Task: estimate the HSE06 ΔSCF on r2SCAN geometries result for an O atom (neighbours Ga at 1.81 Å (which has 4 O), Ga at 1.84 Å (4 O), Ga at 2.01 Å (5 O); 2.26 Å from the defect) at an O vacancy holding one H (charge +1; as H on metal; the missing O was bonded to 3 Ga; nearest metals Ga at 1.8 Å, Ga at 2.0 Å, Ga at 2.1 Å, Ga at 2.8 Å and Ga at 3.4 Å) in amorphous mixed oxide of indium, gallium and zinc in the atomic proportions 1:4:1 (remark: not checked against measurements; a learned potential made the glass; without the cell's charged background, about 0.2 eV higher per unit of positive charge).
Answer: O 1s core-level shift (CLS) from the mean O binding energy in the pristine film 0.54 eV

Task: estimate the HSE06 ΔSCF on r2SCAN geometries result for an O atom (neighbours Ga at 1.87 Å (which has 4 O), Zn at 1.89 Å (3 O), Zn at 2.06 Å (4 O), Zn at 2.12 Å (4 O); 3.26 Å from the defect) at an O vacancy (charge +2; the missing O was bonded to 2 Ga and 2 Zn; nearest metals Zn at 1.8 Å, Zn at 2.5 Å, Ga at 2.5 Å, Ga at 2.6 Å and Zn at 3.5 Å) in low-density amorphous InGaZnO4 (5.24 g/cm³) (remark: not checked against measurements; a learned potential made the glass; includes a lasting rearrangement of the glass; without the cell's charged background, about 0.2 eV higher per unit of positive charge).
Answer: O 1s core-level shift (CLS) from the mean O binding energy in the pristine film 0.04 eV

Q: What does HSE06 ΔSCF on r2SCAN geometries give for an O atom (neighbours In at 2.13 Å (which has 5 O), In at 2.16 Å (6 O), In at 2.22 Å (5 O), In at 2.31 Å (6 O)) in amorphous indium gallium oxide with an atomic In:Ga ratio of 3:1 (pristine structure from quench run 3) (remark: not checked against measurements; a learned potential made the glass)?
A: The O 1s core-level shift (CLS) from the mean O binding energy in the pristine film is 0.34 eV.

Task: estimate the r2SCAN ΔSCF result for a C dopant on a Si site (C_Si) in alpha-quartz SiO2 (charge 0, atom: O with 1 C at 1.40 Å and 1 Si at 1.64 Å, 1.4 Å from the defect) (remark: such values missed their lab check).
Answer: binding-energy shift of the O 1s photoemission peak from its position in the defect-free material 0.38 eV, O 1s BE shift due to initial-state effects, relative to the perfect lattice 0.54 eV and final-state contribution to the O 1s core-level shift relative to the perfect crystal -0.16 eV

Q: What does PBEsol ΔSCF on HSE06 geometries give for an O atom (bonded to 3 Al at 1.79 to 1.96 Å; 4.6 Å into the amorphous Al2O3 from the interface) in a stack of HfO2 (orthorhombic, (100) orientation) on Al2O3 (amorphous) (remark: atoms' shifts narrowly missed their lab check; one small model of the interface; the band offset between the layers probably has the wrong sign)?
A: The O 1s binding energy shift with respect to the average peak position within the orthorhombic HfO2 is 0.59 eV, the initial-state part of the O 1s shift (relative to the mean line inside the orthorhombic HfO2) is -0.28 eV and the final-state (screening) part of the O 1s shift (relative to the mean line inside the orthorhombic HfO2) is 0.87 eV.

Q: What does LAK ΔSCF on r2SCAN geometries give for an O atom (neighbours Zn at 2.00 Å (which has 3 O), In at 2.06 Å (5 O), In at 2.11 Å (5 O); 2.92 Å from the defect) at an O vacancy (charge 0; the missing O was bonded to 3 In and 1 Zn; nearest metals Zn at 1.8 Å, In at 1.9 Å, In at 2.1 Å, In at 2.2 Å and In at 3.6 Å) in amorphous In-Ga-Zn oxide (In:Ga:Zn = 2:1:1) (remark: not checked against measurements; a learned potential made the glass; includes a lasting rearrangement of the glass)?
A: The O 1s core-level shift (CLS) from the mean O binding energy in the pristine film is -0.75 eV.

Q: What does PBEsol ΔSCF on r2SCAN+rVV10 geometries give for an O atom (bonded to O, and to Ru of the surface) of intact adsorbed O2 on (2×2)-O_hcp/Ru(0001) at θ_O = 0.25 (areal coverage of 0.99 per square nanometer) (remark: not checked against measurements; at best metastable, as a reacted form is lower)?
A: The XPS chemical shift of O 1s vs. O bonded to 2 H in H2O(g) (adsorbate-free surface work function added) is -3.98 eV.

Task: estimate the PBEsol ΔSCF on HSE06 geometries result for an O atom (bonded to 1 Ga at 1.91 Å, 2 Zn at 2.02 to 2.27 Å and 1 In at 2.25 Å; 2.4 Å from the defect's centre; 5.1 Å into the amorphous InGaZnO4 from the interface) at an O vacancy (charge 0; 6.4 Å into the amorphous InGaZnO4 from the interface) in a stack of amorphous Al2O3 on amorphous InGaZnO4 (remark: atoms' shifts narrowly missed their lab check; one small model of the interface).
Answer: ΔE_B(O 1s) relative to the same atom in the defect-free system 0.65 eV, O 1s chemical shift due to initial-state effects, relative to the same atom in the defect-free system 0.93 eV and final-state (screening) contribution to the O 1s binding energy shift relative to the same atom in the defect-free structure -0.28 eV

Task: estimate the HSE06 ΔSCF on r2SCAN+rVV10 geometries result for an O atom (in Cl3MoO; bonded to Mo) of the adsorbed product of the step O-H* + MoOCl4 → O-MoOCl3* + HCl on hydroxyl-covered (0001) face of alpha-Al2O3 bearing 15.3 bridged OH groups per square nanometre (areal coverage of 0.73 per square nanometer) (remark: not checked against measurements; the product may have lower forms; less sure, as electrons probably drifted into a level that the hole pulls down).
Answer: chemical shift ΔE_b of the oxygen 1s binding energy relative to oxygen bonded to molybdenum in MoOCl4 vapour -4.04 eV

Task: estimate the r2SCAN ΔSCF on HSE06 geometries result for an O atom (bonded to 1 H at 0.96 Å and 2 Hf at 2.05 to 2.25 Å; bonded to the added H; 0.3 Å into the monoclinic HfO2 from the interface) at an O vacancy with added 2 H (charge +2; 0.1 Å into the monoclinic HfO2 from the interface) in a stack of amorphous SiO2 with a monoclinic HfO2(001) overlayer (remark: atoms' shifts narrowly missed their lab check; one small model of the interface).
Answer: O 1s XPS peak shift on the binding-energy scale, measured from the mean position inside the defect-free monoclinic-phase HfO2 2.39 eV

Q: What does r2SCAN ΔSCF give for Ga on Zn's site next to Sn on Zn's site in wurtzite ZnO in P63mc (charge +1, atom: O with 1 Ga at 1.84 Å and 2 Zn at 2.00 Å, 1.8 Å from the defect) (remark: such values missed their lab check)?
A: The binding-energy shift of the O 1s photoemission peak from its position in the defect-free material is 0.17 eV, the O 1s BE shift due to initial-state effects, relative to the perfect lattice is 0.48 eV and the final-state contribution to the O 1s core-level shift relative to the perfect crystal is -0.31 eV.

Q: What does PBEsol ΔSCF on r2SCAN geometries give for an oxygen divacancy (Va_O–Va_O) in cubic Sc2O3 (charge 0, atom: O with 4 Sc at 2.10 to 2.15 Å, 2.7 Å from the defect) (remark: such values missed their lab check)?
A: The binding-energy shift of the O 1s photoemission peak from its position in the defect-free material is 0.02 eV.